Computed values

| crystal | space group | case | theory | remark | result | measured |
|---|---|---|---|---|---|---|
| Y5Ir2 | P-1 | Ru substituting for Ir, 1 in 8 | PBEsol | - | near-Fermi-level density of states (DOS, window half-width ≈ 0.4 eV) 0.975 states/eV per atom | - |
| K₄ZnSb₂ | #166 | Cu_Zn defect, 1 in 4 | r2SCAN0 | - | total spin moment per cell 1 Bohr magnetons; maximum site-projected spin moment 0.245 Bohr magnetons | - |
| NaGeP | P63mc | (11-20) surface, 10.9 Å film | PBEsol | - | EA 3.2 eV | - |
| WMoCr | #156 | - | PBEsol | - | wavenumber of the lowest-lying optical phonon at the Brillouin zone centre (negative if imaginary) 155.0 cm^-1 | - |
| (100) K₂CdSnS₄ surface | #82 | 7.2 Å film | r2SCAN | - | calculated smallest direct gap 2.363 eV | - |
| RbK₂Bi | #187 | - | PET-MAD-S 1.6 (machine-learned potential) | - | modulus of rigidity (Hill average) 6.88 GPa; E_Hill 17.10 GPa; C11 21.94 GPa; C12 8.84 GPa; C13 3.65 GPa; C33 23.45 GPa | - |
| Ga₅Al₂As₅Sb₂ | #8 | - | HSEsol | - | calculated maximum bandgap in the neighbourhood of the Fermi energy 0.291 eV; calculated gap between the highest occupied and lowest unoccupied levels 0.291 eV | - |
| MgScAu2 | P63/mmc | - | optPBE-vdW | doubtful: it includes the strain energy of another functional's geometry | formation energy from the elements -0.7 eV per atom | - |
| CaV₂O₄ | #141 | Co_V defect, 1 in 8 | r2SCAN | - | unit-cell parameter a 6.212 Å; length of lattice vector c 8.691 Å; ⟨dNN⟩ (dopant site, 6-fold coordination) 2.149 Å; ΔV_atom/V_atom 0.217 % | - |
| PtTa2Se6 | - | Sn substituting for Ta in a sheet, 1 in 6 | PBEsol | - | vacuum work function 5.3 eV | - |
| Zr3Au2Zn4 | C2/m | (001) surface, 14.0 Å film | PET-OMat-S (machine-learned potential) | - | surface energy 1.2 J/m^2 | - |
| Ni6Ga8Al | R-3 | - | r2SCAN | - | near-Fermi-level density of states (DOS, window half-width ≈ 0.4 eV) 0.270 states/eV per atom | - |
| Cu₂HgGeS₃Se | #8 | I_Se defect, 1 in 4 | PBEsol | doubtful | substitution energy E_sub 0.8 eV | - |
| SrAuAg | #62 | - | r2SCAN | - | unit-cell parameter a 7.590 Å; b lattice parameter 4.728 Å; length of lattice vector c 8.328 Å; density ρ 8.722 g/cc; ⟨dNN⟩ 2.951 Å; shortest interatomic distance 2.795 Å | - |
| Ag₂SnSbTe₄ | #10 | neutral Ag_Sb defect, 32-atom cell | r2SCAN | - | mean outward NN displacement Δr around the defect -0.012 Å; largest atomic shift in the host crystal 0.147 Å | - |
| Mo | - | - | EAM (force field) | - | compression modulus 261 GPa | bulk modulus = 261 GPa (fiber) |
| pseudobrookite Sc₂TiO₅ | - | - | vdW-DF3-opt1 | - | calculated bandgap 3.3 eV | - |
| Mn₃FeNi₂ | #123 | - | MEAM (force field) | - | volume 12 Å³/atom | - |
| (10-11) CuGaSn surface | #166 | 11.0 Å film | TASK | - | calculated bandgap 0.0 eV | - |
| MnFe₃Co | #44 | - | HSEsol | - | near-Fermi-level density of states (DOS, window half-width ≈ 0.2 eV) 0.357 states/eV per atom; spin polarisation in the vicinity of the Fermi level -45.46 % | - |
| Li₂CrO₂F | #164 | neutral V_F defect, 24-atom cell, from the pure elements | PBEsol | not the ground state | formation energy E_f 6.6 eV | - |
| TiTaNbIr | #216 | neutral V_Ta defect, 32-atom cell, from the pure elements | SevenNet-0 (machine-learned potential) | - | formation energy E_f 0.4 eV | - |
| N₅S₅Cl | #15 | C_N defect (site 1 of 3), 1 in 20 | r2SCAN0 | doubtful | calculated maximum bandgap in the neighbourhood of the Fermi energy 1.929 eV | - |
| (110) Ta₂SnO₆ surface | #12 | 14.1 Å film | HISS+SOC | doubtful: the cells may differ in a second way, such as a distortion that only some of them made, so their differences needn't come from the stated change | calculated bandgap 4.0 eV | - |